DFT results

Compound & Space group & Case & Theory & Remark & Result \\
\hline
CH$_3$CHO(ads) on Ru(10-15) & - & - & detailed balance with unit sticking on rev-vdW-DF2 & this method missed its lab check on binding energies & log10 of the desorption rate constant in s⁻¹ (200 °C) -0.8; log10 of the desorption rate constant in s⁻¹ (300 °C) 2.4; log10 of the desorption rate constant in s⁻¹ (400 °C) 4.7 \\
Mo(110)/TiN(001)/Mo(110) stack (bcc Mo, 6 atomic planes of rocksalt TiN) & - & listed from the bottom up, matched at 7:5:7 surface cells, strained by up to 2.6%, each crystal's close-packed rows turned from the last one's by 9° then 9° & DFT (PBEsol) & the same calculation in r2SCAN missed its lab check; an idealized interface & work of adhesion (between the TiN and the upper Mo) 2.89 J/m² \\
an isolated pair of neutral Al and Bi atoms & - & lowest electronic state found, the interaction energy over the bare nuclei's repulsion & scalar-relativistic r²SCAN & not checked against measurements & screening function (0.6 Å apart) 0.0354; screening function (0.7 Å apart) 0.0251; screening function (0.8 Å apart) 0.0178; screening function (0.9 Å apart) 0.0125 \\
gaseous Al(OAc)2 & - & name: bis(acetato)aluminium & ωB97M-V without VV10//ωB97X-D3(BJ) & - & dipole moment 2.28 D \\
4H-silicon carbide & - & nickel replacing silicon (Ni$_{Si}$), 4H polytype, hexagonal (h) Si site, charge -1, 3 unpaired electrons & hybrid DFT (HSE06) & its small supercell probably lowers the symmetry; from a small supercell, whose images affect the defect strongly & distance from Ni to C (the 3 nearest C) 1.96 Å; stretching force constant between Ni and C (the 3 nearest C) 7.3 eV/Å²; distance from Ni to C (the 4th nearest C) 1.98 Å; stretching force constant between Ni and C (the 4th nearest C) 7.1 eV/Å² \\
α-cristobalite SiO$_2$(101) slab bearing 4.9 single silanols (≡Si-OH) per square nanometer of surface & - & band of the antisymmetric C-H stretch of CH3 bonded to N (the lower in wavenumber of 2 such; 3 modes per cell) at the reacting site after the step O-Hf(C5H5)(NMe2)2* → O-HfH(C5H5)(NMe2)* + MeN=CH2 (earlier: HfCp(NMe2)3 binds at O-H and loses NMe2 as HNMe2), 1.6 nm² cell & rev-vdW-DF2 & such values missed their lab check in r2SCAN+rVV10; the product may have lower forms & harmonic wavenumber (intensity-weighted mean) 2949 cm-1 \\
cyclo[C(CH$_2$CH$_3$)CH$_2$CH$_2$CH$_2$CH$_2$]* → cyclo[C(CH$_2$CH$_3$)CH$_2$CH$_2$CH$_2$CH]* + H* on Mo(110) & - & - & harmonic transition-state theory on optB88-vdW//rev-vdW-DF2 & the same calculation in rev-vdW-DF2 missed its lab check on barriers & log10 of the forward rate constant in s⁻¹ (200 °C) 12.1; log10 of the forward rate constant in s⁻¹ (300 °C) 12.3; log10 of the forward rate constant in s⁻¹ (400 °C) 12.4; log10 of the backward rate constant in s⁻¹ (300 °C, per site at unit coverages) 4.6 \\
zinc-blende InAs & F-43m & Zr on In's site, charge +1, no free-carrier scattering & PBEsol (partly with r²SCAN force constants) + T-matrix and Boltzmann transport & the same calculation in r2SCAN missed its lab check on dopants that give free carriers; the defect's scattering is probably a little low; the host's gap nearly or wholly closes in this functional & threshold defect concentration (lowering the lattice thermal conductivity at 300 K by 10%) 1e+19 cm⁻³; threshold defect concentration (lowering the lattice thermal conductivity at 300 K by 50%) 1.7e+20 cm⁻³ \\
otherwise Cl-covered Si(001)-2×1 with rebonded SB steps & - & reaction Cl* + H* → HCl(g) (recombinative desorption) at two neighbouring rebonded atoms at a step's foot (Ge-Cl and Ge-H), 4.73 nm² cell & rev-vdW-DF2//r²SCAN+rVV10 & not checked against measurements; a state with two lone dangling bonds may have a lower, spin-polarized form & reaction energy (to the separated products) 2.14 eV; reaction energy (to the adsorbed products, before desorption) 1.51 eV; desorption energy of the gaseous product 0.63 eV \\
a-In-Ga-O (cation ratio In:Ga = 1:5) & - & Ga atom (bonded to 5 O; 2.91 Å from the defect) at interstitial H (charge +1; as a hydroxyl; nearest metals Ga at 2.4 Å, Ga at 2.6 Å, In at 2.7 Å, Ga at 2.9 Å and Ga at 3.6 Å) & DFT (r2SCAN) & not checked against measurements; a learned potential made the glass; without the cell's charged background, about 0.2 eV higher per unit of positive charge; with the core hole its sign may differ & initial-state Ga 1s binding-energy shift (relative to its element's mean in the defect-free film) -0.04 eV; initial-state Ga 1s binding-energy shift (relative to the same atom without the defect) 0.04 eV \\
amorphous InGaZnO4 (cooled at 270 K/ps) & - & In atom (with a share of the trapped electrons; neighbours O at 2.12, 2.19, 2.27, 2.34 and 2.37 Å; nearest metal Ga at 2.76 Å; 2.04 Å from the defect) at an O vacancy (charge 0; the missing O was bonded to 2 In and 1 Ga; nearest metals Ga at 1.1 Å, In at 2.0 Å, In at 3.0 Å, Zn at 3.2 Å and In at 3.6 Å) & LAK ΔSCF on r²SCAN geometries & not checked against measurements; a learned potential made the glass; includes a lasting rearrangement of the glass & core-level In 3d binding-energy shift (relative to its element's mean in the defect-free film) -0.22 eV \\
T-phase (P42/nmc) Hf$_{0.5}$Zr$_{0.5}$O$_2$ (001) film with 4 layers of metal ions and vacuum on both sides & - & indexed on a 3.6 × 3.6 × 5.2 Å cell, Hf and Zr in alternate planes, with 2 H2O taken up on each face per 26 Å² cell & one-shot HSE06 on r²SCAN+rVV10 orbitals and geometries & not checked against measurements; it may have no barrier to the lower form; only metastable & energy relative to the bulk monoclinic (P21/c) phase and free H2O at 0 K 176.2 meV per cation \\
bare amorphous Al$_2$O$_3$ surface & - & reaction Al* + Hacnac(g) → Al(acnac)* + H* (on O) (acnac = 4-iminopent-2-en-2-olate) at a top Al atom (originally bonded to 3 O), 1.11 nm² cell & rev-vdW-DF2//r²SCAN+rVV10 & not checked against measurements; one patch of a glass that a learned potential made & reaction energy of the ligand's uptake -2.37 eV \\
hydroxylated monoclinic HfO$_2$(001) with 7.6 bridging OH/nm² & - & reaction O-Hf(NEtMe)3* + H2O → O-Hf(NEtMe)2(OH)* + HNEtMe (co-reactant's ligand exchange; following O-H* + Hf(NEtMe)4 → O-Hf(NEtMe)3* + HNEtMe; the grafted Hf is bonded to two O and one OH of the surface), 1.06 nm² cell & rev-vdW-DF2//r²SCAN+rVV10 & r2SCAN+rVV10 missed its lab check on barriers; a higher saddle may lie on the way; the barrier may be largely the molecule's release from another site & activation barrier (from the adsorbed state) 0.92 eV; transition-state energy (relative to the separated reactants) 0.07 eV; reverse barrier (from the adsorbed products) 1.00 eV \\
ZnO & P63mc & wurtzite structure, in shear on (0001) along [2-1-10], other stresses relaxed & HSE06 on r²SCAN geometries & on a coarse k-mesh that may miss the band edges & band gap (at r2SCAN's highest stress) 2.27 eV \\
Ti_2 supported on Si(100)(2×1)-H, two H per dimer (one on each dimer atom) & - & lowest form found, including any reaction with the surface & rev-vdW-DF2 & the same calculation in r2SCAN+rVV10 missed its lab check; it reacts with the surface, and a lower structure may well be missing & energy per atom relative to the bulk metal 1.31 eV; binding energy per atom against free atoms (positive if bound) 4.07 eV \\
orthorhombic palladium monosilicide & - & r2SCAN structure, axes b < a < c & LAK & - & ballistic conductance per area (across the (111) plane) 0.553 ×10¹⁵ S/m² \\
Te-doped 4H-SiC (P6₃mc, 1.3×10²¹ cm⁻³, 2.78% of Si sites substituted) & - & periodic array of neutral dopants, site beside 4 C (quasi-cubic), at the undoped r2SCAN lattice, site symmetry m, no spin-orbit coupling & DFT (r2SCAN) & not checked against measurements; another form is close in energy, and other methods may prefer it; the conduction band edge is ill-defined & shift on doping of the lowest level into which the conduction band edge splits -0.821 eV; spectral weight of the lowest level into which the conduction band edge splits 39 %; shift on doping of the second-lowest level into which the conduction band edge splits 0.244 eV; spectral weight of the second-lowest level into which the conduction band edge splits 49 % \\
iridium (100) surface, bare before adsorption, with 0.9 × 10¹⁴ H atoms/cm² adsorbed & - & reaction H(g) → H(surface), 1.18 nm² cell & rev-vdW-DF2//r²SCAN+rVV10 & r2SCAN+rVV10 missed its lab check & mean reaction energy (from zero up to this coverage) -3.06 eV \\
a free-standing (101) film of 8 cation layers cut from polar orthorhombic (Pca21) ZrO2 & - & polar axis c, with 1 H2O taken up on each face per 37 Å² cell & r²SCAN+rVV10 & not checked against measurements; includes the effect of the field from its faces' net charge; it may have no barrier to the lower form; only metastable & excess stress per face along the cell's 5.06 Å edge (positive if tensile) -2.56 N/m; excess stress per face perpendicular to the cell's 5.06 Å edge (positive if tensile) 0.70 N/m; magnitude of the shear excess stress per face along the cell's 5.06 Å edge 0.28 N/m \\
α-gallium nitride & - & interstitial nitrogen (N$_{i}$), charge +1, Cs symmetry, local vibrational mode: the highest of 2, mainly a stretch of N-N & HSE06 at r²SCAN's lattice & - & harmonic wavenumber 1582 cm-1 \\
amorphous-phase In$_2$O$_3$ & - & O atom (bonded to 3 In; 1.66 Å from the defect) at interstitial H (charge -1; as a hydroxyl; nearest metals In at 2.6 Å, In at 2.7 Å, In at 2.8 Å, In at 2.9 Å and In at 2.9 Å) & DFT (r2SCAN) & such values missed their lab check; a learned potential made the glass; it may ionize in a larger cell; metals trap two of the electrons, and in HSE06 such forms are almost never as stable as charge +1; includes a lasting rearrangement of the glass & quadrupole coupling C_Q of ¹⁷O 3.72 MHz; field-gradient asymmetry η 0.55 \\
the reaction SiClI2* → SiI2* + Cl* on Ni-terminated δ-Ni2Si(100) (axes b < a < c) & - & - & harmonic transition-state theory on optB88-vdW//rev-vdW-DF2 & the same calculation in rev-vdW-DF2 missed its lab check on barriers; a bond is so stretched that an adsorbate may be little more than its pieces; the barrier may be far too high, as the path may not begin at the reactant's lowest pose & log10 of the forward rate constant in s⁻¹ (200 °C) 6.0; log10 of the forward rate constant in s⁻¹ (300 °C) 7.2; log10 of the forward rate constant in s⁻¹ (400 °C) 8.0; log10 of the backward rate constant in s⁻¹ (300 °C, per site at unit coverages) 6.1 \\
reaction Ti(N(CH3)2)* → Ti(CH3NCH2)* + H* on Si/Ti-terminated Ti5Si3(0001) & - & - & harmonic transition-state theory on rev-vdW-DF2 & this method missed its lab check on barriers; the program warned about an electronic state & log10 of the forward rate constant in s⁻¹ (200 °C) 13.0; log10 of the forward rate constant in s⁻¹ (300 °C) 13.1; log10 of the forward rate constant in s⁻¹ (400 °C) 13.1; log10 of the backward rate constant in s⁻¹ (300 °C, per site at unit coverages) -1.4 \\
amorphous In-Zn oxide (In:Zn = 2:1) & - & O atom (bonded to 2 In and 1 Zn at 1.99 to 2.18 Å), defect-free, quenched sample 1 & r²SCAN with semicore states & such values missed their lab check; a learned potential made the glass & quadrupole coupling C_Q of ¹⁷O -3.46 MHz \\
*CH$_3$CHOH → *CH$_3$CHO + *H over Cu(111) & - & - & RPBE//rev-vdW-DF2 & not checked against measurements & reaction energy (each species adsorbed separately) -0.57 eV \\
amorphous Si$_{28}$B$_{24}$N$_{54}$C$_8$H$_{10}$ cell representing SiBCN with 8 at.% H & - & reaction B-N + H2 → B-H + H-N of one molecule with one B-N bond, at one 1.49 Å bond picked as typical, with the attacked B bonded to 2 N and 1 C, and the leaving N to 1 B and 2 Si at angles of 104° and 129° to the bond & PBE0-D3(BJ) on r²SCAN+rVV10 geometries & the same calculation in r2SCAN+rVV10 missed its lab check on reaction energies; the glass is a bond-switching model; this glass's gap and easiest reactions may be those of defects & reaction energy (from the free gas and the empty glass, negative if favourable) 0.24 eV \\
the gas-phase dissociative electron attachment e⁻ + SnH2(PH3) → SnH2⁻ + PH3 & - & - & r²SCAN-D4//ωB97X-D3(BJ) & not checked against measurements & thermochemical threshold energy at 0 K -0.61 eV \\
an isolated pair of neutral Be and Al atoms & - & lowest electronic state found, the interaction energy over the bare nuclei's repulsion & scalar-relativistic r²SCAN & not checked against measurements & screening function (2 Å apart) -0.00105; screening function (2.2 Å apart) -0.00249 \\
gas-phase reaction ReCp(CO)2(PH3) → ReCp(CO)(PH3) + CO & - & - & a collision-limit estimate on ωB97M-V//PBE0-D3(BJ) & not checked against measurements; a ground state's spin is unsure & log10 of an upper bound on the high-pressure rate constant in s⁻¹ (200 °C) -13.1; log10 of an upper bound on the high-pressure rate constant in s⁻¹ (300 °C) -7.6; log10 of an upper bound on the high-pressure rate constant in s⁻¹ (400 °C) -3.7 \\
gaseous WF6(PMe3)⁻ & - & doublet, in loosely held pieces, anion of: hexafluoro(trimethylphosphine)tungsten & ωB97X-D3(BJ) & - & zero-point energy 3.418 eV \\
atomically smooth, adsorbate-free Si-terminated CaSi(110) with the CrB structure & - & cut with its top layer 0.57 Å above the next (Si) layer, primitive surface cell & DFT (r2SCAN) & not checked against measurements & fraction of electrons reflected into another band 0.00 \\